DFT results

Compound & Space group & System & Theory & Remark & net magnetization [μ_B/atom] & experimental value \\
\hline
CoPd3 & P63/mmc & - & SCAN & - & 0.79 & CoPd3 (phase not stated): saturation moment per atom 0.85 μB (extrapolated to 0 K and infinite field, magnetic induction) \\
CaTiCl5 & C2/c & +1.5% uniaxial strain along [001] & PBEsol & - & 0.14 & - \\
L12 Pt3Mn & Pm-3m & - & PBEsol & - & 1.06 & saturation moment per atom 1.03 μB (Cu3Au type, 77 K) \\
Cu2MnGaSe4 & I-4 & [001] axis strained uniaxially by +0.5% & LDA & - & 0.50 & - \\
Li3Ni2VO6 & C2/m & - & PBE+U & - & 0.33 & - \\
tau-MnAl & - & - & PBE & - & 1.17 & - \\
HfVSe4 & P2/m & - & LDA & - & 0.15 & - \\
Mg4VN4 & P-43m & +1.2% isotropic strain within the (001) plane & LDA & - & 0.11 & - \\
RuFe & Cmmm & - & PBE & - & 1.68 & - \\
Na2Cu2MoO6 & C2 & - & r2SCAN+rVV10 & - & 0.00 & - \\
Co & Fm-3m & - & LDA & - & 1.63 & saturation moment per atom 1.745 μB (cubic, 0 K, absolute saturation) \\
SrEuMg4Sb4 & P2/m & - & PBEsol+U & - & 0.70 & - \\
FePS3 & C2/m & -1.2% isotropic strain within the (001) plane & r2SCAN & not the ground state & 0.00 & - \\
Cu2MnSnSe4 & I-42m & on the lattice of Cu2MnSnS4 & PBEsol & - & 0.57 & - \\
Mn2IrPd & C2/m & +2% biaxial strain parallel to (001), zero out-of-plane strain & PBEsol & - & 0.00 & - \\
Heusler MnNi2Si & - & - & WC & - & 0.91 & - \\
Mn2PBr & Cm & +2% uniaxial strain along [100], other dimensions held & PBE & - & 0.00 & - \\
Fe2SbCl & - & 2D slab & PBEsol & - & 1.21 & - \\
HfTi2VO8 & P2 & [010] axis strained uniaxially by +2% & PBE & - & 0.08 & - \\
FePtNi2 & Pmmm & - & LDA & - & 1.03 & - \\
MnSe & Pmc21 & - & r2SCAN & - & 0.00 & - \\
Ti3V2S2Se8 & P3m1 & with the lattice vectors of Zr3V2S2Se8 & r2SCAN & - & 0.14 & - \\
TiOHCl & Pmm2 & +1.6% isotropic strain within the (001) plane & LDA & - & 0.05 & - \\
Li4Fe3NiO8 & R-3m & -3.6% isotropic strain within the (0001) plane & PBEsol & doubtful & 0.31 & - \\
NaCoZr2F11 & C2/m & [010] axis strained uniaxially by -2% & PBEsol & - & 0.20 & - \\
NiAl2 & Fm-3m & with the lattice vectors of RhAl2 & LDA (VWN) & - & 0.00 & - \\
rutile VO2 & P42/mnm & +1.2% isotropic strain within the (110) plane & PBEsol & - & 0.33 & - \\
Ru3Ir2Co & P-3m1 & -1.5% uniaxial strain along [0001] & PW91 & - & 0.22 & - \\
SrMn2BiO6 & I4mm & FM & HSE06 & - & 0.70 & - \\
CaCo2P2 & I4/mmm & - & PBE+D2 & - & 0.22 & - \\
ZnMnSb2 & P4/nmm & - & PBEsol & not the ground state & 0.00 & - \\
sarcopside-type Ni3P2O8 & - & uniaxially strained by +3% along [010], zero transverse strain & PBEsol & - & 0.46 & - \\